Computed values

ωB97M-V//r2SCAN+rVV10 run on HBr on GaN(0001) carrying F at a 3:4 ratio to the top Ga atoms, coverage 0.95 per nm², reacted: split into Br (on Ga) and H (on F), 1 Br-H bond opened (remark: not checked against measurements; the slab has an unscreened polarization field) finished: adsorption energy of the reacted state relative to the gas-phase molecule (negative if exothermic) = -1.77 eV
RPBE-D3//r2SCAN+rVV10 run on F2 adsorbed on bare rutile TiO2(110), coverage 0.87 per nm², reacted: split into 2 × F (on Ti), 1 F-F bond opened (remark: not checked against measurements; depends on the slab's thickness; other products may be lower) finished: adsorption energy of the reacted state relative to the gas-phase molecule (negative if exothermic) = -2.91 eV
HSE06-D3//r2SCAN+rVV10 run on NH2 adsorbed on GaAs(100)-(2×2), ending in As dimers with one H each, coverage 0.78 per nm², reacted: NH3 (with H from the surface, unbound) (remark: not checked against measurements; other products may be lower) finished: adsorption energy of the reacted state relative to the gas-phase molecule (negative if exothermic) = -2.08 eV
rev-vdW-DF2//r2SCAN+rVV10 run on C2H4 on Si(100)-(2×1) with each dimer atom capped by a single F, coverage 0.85 per nm², reacted: 2 of its C on 1 Si, inserted into a surface bond, and in the surface 1 Si-Si bond opened (remark: not checked against measurements; other products may be lower) finished: adsorption energy of the reacted state relative to the gas-phase molecule (negative if exothermic) = -1.65 eV
r2SCAN+rVV10 run on SiI4 adsorbed on bare cubic TaN(100), distorted, coverage 0.65 per nm², reacted: split into SiI2 (on Ta) and 2 × I (on Ta), 2 I-Si bonds opened (remark: this method missed its lab check; the thin slab distorts; the surface is metastable, as it has a lower form; other products may be lower) finished: adsorption energy of the reacted state relative to the gas-phase molecule (negative if exothermic) = -5.56 eV
r2SCAN+rVV10 run on hexafluorobutadiene adsorbed on hydroxylated monoclinic HfO2(001), with 7.6 bridging OH per nm², coverage 0.95 per nm², reacted: C4HF6 (with H from the surface, on Hf and O) (remark: not checked against measurements; other products may be lower) finished: adsorption energy of the reacted state relative to the gas-phase molecule (negative if exothermic) = -1.65 eV
RPBE-D3//r2SCAN+rVV10 run on CF2 adsorbed on bare amorphous Al2O3, coverage 0.90 per nm², reacted: split into CF (on Al and O) and F (on Al), 1 C-F bond opened (remark: not checked against measurements; one small patch, and a learned potential made the glass; other products may be lower) finished: adsorption energy of the reacted state relative to the gas-phase molecule (negative if exothermic) = -3.26 eV
rev-vdW-DF2//r2SCAN+rVV10 run on AlEt3 adsorbed on fluorinated β-Ga2O3(010), with 2.9 terminal F and 8.7 bridging F per nm², coverage 0.73 per nm², reacted: split into AlC2H5 (on F) and 2 × C2H5 (on Ga), 2 Al-C bonds opened (remark: not checked against measurements; counts from the monomer, though the vapour can be largely dimers; the surface is metastable, as it has a lower form; other products may be lower) finished: adsorption energy of the reacted state relative to the gas-phase molecule (negative if exothermic) = -3.88 eV
ωB97M-V//r2SCAN+rVV10 run on hexafluoroacetylacetone (enol) adsorbed on bare β-Si3N4(0001), coverage 0.67 per nm², reacted: split into C5HO2F6 (on N and Si) and H (on N), 1 O-H bond opened (remark: not checked against measurements; the surface is metastable, as it has a lower form; other products may be lower) finished: adsorption energy of the reacted state relative to the gas-phase molecule (negative if exothermic) = -8.52 eV
ωB97M-V//r2SCAN+rVV10 run on adsorbed B2H6 on clean Cu2O(111), coverage 0.81 per nm², reacted: 1 of its B on 1 Cu, 1 of its B on 1 O, 2 of its H on 1 Cu, rearranged, and in the adsorbate 1 B-H bond opened (remark: not checked against measurements; other products may be lower) finished: adsorption energy of the reacted state relative to the gas-phase molecule (negative if exothermic) = -1.72 eV
RPBE-D3//r2SCAN+rVV10 run on SiH2Cl2 adsorbed on hydroxylated monoclinic ZrO2(-111), with 2.3 terminal OH, 2.3 bridging OH and 2.3 H2O per nm², coverage 0.75 per nm², reacted: split into SiH2 (on O) and 2 × Cl (on Zr), 2 Si-Cl bonds opened (remark: not checked against measurements; other products may be lower) finished: adsorption energy of the reacted state relative to the gas-phase molecule (negative if exothermic) = -1.37 eV
RPBE-D3//r2SCAN+rVV10 run on hydroxylated bixbyite In2O3(111) (3.4 bridging OH per nm²) with adsorbed HCOOH, coverage 0.56 per nm², reacted: split into CHO2 (on In) and H (on O), 1 O-H bond opened (remark: not checked against measurements; other products may be lower) finished: adsorption energy of the reacted state relative to the gas-phase molecule (negative if exothermic) = -1.16 eV
rev-vdW-DF2 run on HBr adsorbed on bare RuO2(110), coverage 0.85 per nm², reacted: split into Br (on Ru) and H (on O), 1 Br-H bond opened (remark: the same calculation in r2SCAN+rVV10 missed its lab check) finished: adsorption energy of the reacted state relative to the gas-phase molecule (negative if exothermic) = -2.25 eV
r2SCAN+rVV10 run on Me3Ga on the clean (110) face of GaP, coverage 0.80 per nm², reacted: split into GaC2H6 (on P) and CH3 (on Ga), 1 Ga-C bond opened (remark: this method missed its lab check; other products may be lower) finished: adsorption energy of the reacted state relative to the gas-phase molecule (negative if exothermic) = -1.59 eV
rev-vdW-DF2 run on O2 molecule adsorbed on the bare (001) facet of W2N in the tetragonal β-Mo2N structure, coverage 0.68 per nm², reacted: split into 2 × O (on W), 1 O-O bond opened (remark: the same calculation in r2SCAN+rVV10 missed its lab check; the surface is metastable, as it has a lower form; other products may be lower) finished: adsorption energy of the reacted state relative to the gas-phase molecule (negative if exothermic) = -7.37 eV
r2SCAN+rVV10 run on adsorbed ClF3 on the Si0.5Ge0.5(100)-2×1 surface with singly Cl-terminated dimers (one Cl per dimer atom), coverage 0.82 per nm², reacted: split into Cl (on Si) and 3 × F (on Si), 3 Cl-F bonds opened (remark: not checked against measurements; one random arrangement of the alloy; other products may be lower) finished: adsorption energy of the reacted state relative to the gas-phase molecule (negative if exothermic) = -10.65 eV